DFT results

A defect pair of Mg substituting for Si and vanadium substituting for Si in 4H-SiC (4H polytype, charge -2, spin 1/2, on the quasi-cubic site of Si and the quasi-cubic site of Si, about C1 symmetry, nucleus: Si with 4 C at 1.82 to 1.90 Å, 3.05 Å from the atom with the most spin) was studied in PBEsol on HSE06 geometries, where its net unpaired spin inside the atomic Voronoi polyhedron equals 0.006 electrons.

A defect pair of Al substituting for Hf and the H interstitial in o-HfO2 (Pca2_1, no. 29) (charge -1, spin 1/2, about C1 symmetry, nucleus: Hf with 7 O at 2.05 to 2.44 Å, with the most spin) was studied in PBEsol on HSE06 geometries (remark: this charge is never the stable one; the electron may be partly the host's own), where its net unpaired spin inside the atomic Voronoi polyhedron equals 0.244 electrons.